DFT results

We ran PET-OMat-S (machine-learned potential) on cubic CsBiO₃ (Pm3̄m, #221) (same cell size and shape as RbBiO₃) and found that its shear modulus (Hill average) is 69.58 GPa, its Young's modulus (Hill average) is 169.9 GPa, its elastic constant C11 is 219.6 GPa, its elastic constant C12 is 42.67 GPa, its elastic constant C44 is 59.22 GPa and its Poisson's ratio (Hill average) is 0.221.
When Zr4Al2CN (P-31m) is calculated with PET-OMat-S (machine-learned potential), the shear modulus (Hill average) is 84.56 GPa, the Young's modulus (Hill average) is 206.7 GPa, the highest zone-centre vibration of the computed cell is 581.5 cm⁻¹ and the energy relative to the P-3m1 order is -17.37 meV/atom.
We ran MACE-MPA-0+D3(BJ) (machine-learned potential) on rhombohedral InAlO₃ (R32, #155) and found that its shear modulus (Hill average) is 89.67 GPa, its Young's modulus (Hill average) is 233.1 GPa, its elastic constant C11 is 345.8 GPa, its elastic constant C12 is 163.9 GPa, its elastic constant C13 is 116.6 GPa and its elastic constant C33 is 283.3 GPa.
We ran PET-OMat-S (machine-learned potential) on cubic LiRuGa₂ (Fm3̄m, #225) and found that its shear modulus (Hill average) is 39.11 GPa, its Young's modulus (Hill average) is 104.9 GPa, its elastic constant C11 is 126.7 GPa, its elastic constant C12 is 101.8 GPa, its elastic constant C44 is 79.89 GPa and its Poisson's ratio (Hill average) is 0.341.
We ran PET-OMat-S (machine-learned potential) on cubic ScTe (Fm3̄m, #225) and found that its shear modulus (Hill average) is 22.25 GPa, its Young's modulus (Hill average) is 59.83 GPa, its elastic constant C11 is 146.2 GPa, its elastic constant C12 is 23.30 GPa and its elastic constant C44 is 9.43 GPa.
When tetragonal SrPbTi₂O₆ (P4mm, #99) is calculated with SevenNet-l3i5+D3(BJ) (machine-learned potential) (remark: doubtful: the cell is unstable against strain in DFT), the shear modulus (Hill average) is 50.23 GPa, the Young's modulus (Hill average) is 132.6 GPa, the elastic constant C11 is 286.0 GPa, the elastic constant C12 is 96.69 GPa, the elastic constant C13 is 79.46 GPa and the elastic constant C33 is 123.5 GPa.
When orthorhombic K₂Zn₃P₂I₂ (Ima2, #46) is calculated with PET-OMAD-S (machine-learned potential) (remark: doubtful), the shear modulus (Hill average) is 6.10 GPa, the Young's modulus (Hill average) is 16.55 GPa, the Poisson's ratio (Hill average) is 0.356, the longitudinal speed of sound in a polycrystal is 2.648 km/s, the transverse speed of sound in a polycrystal is 1.253 km/s and the elastic Debye temperature is 138.2 K.
We ran DFT-PBEsol on cubic BaSrZr₂O₆ (Fm3̄m, #225) and found that its shear modulus (Hill average) is 96.67 GPa, its Young's modulus (Hill average) is 242.4 GPa, its elastic constant C11 is 334.2 GPa, its elastic constant C12 is 79.12 GPa and its elastic constant C44 is 80.21 GPa.
We ran PET-OMat-S (machine-learned potential) on orthorhombic Co₄HfVSi₄ (Cmmm, #65) and found that its shear modulus (Hill average) is 84.66 GPa, its Young's modulus (Hill average) is 220.0 GPa, its Poisson's ratio (Hill average) is 0.299, its longitudinal speed of sound in a polycrystal is 6.319 km/s, its transverse speed of sound in a polycrystal is 3.381 km/s and its elastic Debye temperature is 478.8 K.
We ran Stillinger-Weber (force field) on tetragonal Hg₂CdSeTe₂ (I4̄m2, #119) and found that its shear modulus (Hill average) is 17.40 GPa, its Young's modulus (Hill average) is 46.27 GPa, its elastic constant C11 is 70.73 GPa, its elastic constant C12 is 28.74 GPa, its elastic constant C13 is 36.39 GPa and its elastic constant C33 is 62.19 GPa.
When cubic BaCl₂ is calculated with SevenNet-0 (machine-learned potential), the shear modulus (Hill average) is 8.50 GPa, the Young's modulus (Hill average) is 23.04 GPa, the elastic constant C11 is 43.02 GPa, the elastic constant C12 is 18.30 GPa, the elastic constant C44 is 6.59 GPa and the Poisson's ratio (Hill average) is 0.355.
When orthorhombic WMoO₄ (Cmmm, #65) is calculated with PET-OMAD-S (machine-learned potential), the shear modulus (Hill average) is 128.0 GPa, the Young's modulus (Hill average) is 332.8 GPa, the Poisson's ratio (Hill average) is 0.300, the longitudinal speed of sound in a polycrystal is 7.162 km/s, the transverse speed of sound in a polycrystal is 3.832 km/s and the elastic Debye temperature is 574.5 K.